Calculated properties

Crystal & Symmetry & Case & Functional & Remark & Result \\
\hline
Sn$_{2}$HfC$_{3}$ & P3m1 & - & WC & - & calculated minimum direct band gap 1.446 eV \\
ordered Sn$_{0.25}$Ge$_{0.5}$Si$_{0.25}$Te$_{2}$ & P-4 & - & r²SCAN & doubtful: it relaxed to a cell whose proportions differ from the given one's by over 8% & elastic-constant Debye temperature T$_{D}$ 132.1 K \\
Sc$_{2}$O$_{2}$Se & P-3m1 & -3% [0001] uniaxial strain, lateral dimensions fixed & GGA-PBEsol & without LO-TO splitting & highest Γ-point phonon frequency 516 1/cm \\
Ta$_{3}$Te$_{4}$ & P6$_{3}$/m & - & PET-MAD-S 1.6 (machine-learned potential) & - & Voigt–Reuss–Hill shear modulus 39.01 GPa; aggregate Young's modulus Y (VRH) 96.93 GPa; stiffness matrix element C11 91.11 GPa; stiffness matrix element C12 41.37 GPa; stiffness matrix element C13 42.93 GPa; stiffness matrix element C33 137.0 GPa \\
V4CN3 & Cmm2 & on the lattice of Ta4CN3 & PBEsol+DMFT & - & largest long-lived d-shell local moment in the paramagnetic state 0.279 μB; largest instantaneous d-electron local moment 1.764 μB; m*/m$_{band}$ 1.387 \\
InV$_{2}$ & I4/mmm & - & r²SCAN & - & length of lattice vector a 3.185 Å; c 9.389 Å; mass per unit volume 7.558 g/cm^3; mean nearest-neighbour distance 2.626 Å \\
OsSr$_{2}$O$_{6}$ & P-3 & - & EV93 & doubtful & relative permittivity ε$_{r}$ (electronic contribution, averaged over directions) 6.494; mean long-wavelength refractive index 2.548 \\
Ti$_{4}$Si$_{2}$CN & P-3m1 & - & GGA-PBEsol & - & near-Fermi-level density of states (DOS, window half-width ≈ 0.2 eV) 0.391 states/eV per atom; Voigt–Reuss–Hill shear modulus 126.3 GPa; aggregate Young's modulus Y (VRH) 308.9 GPa; stiffness matrix element C11 316.4 GPa; stiffness matrix element C12 100.3 GPa; stiffness matrix element C13 123.7 GPa \\